Simulation summary

InGeO3 (No. 162), (10-10) surface plane, t_film = 13.9 Å; DFT-r2SCAN; E_vac − E_VBM: 5.78 eV
ScCr6Ge6 (No. 191), (10-11) surface plane, t_film = 3.8 Å; BEEF-vdW (remark: doubtful: it includes the strain energy of another functional's geometry); γ_surf: 1.48 J/m^2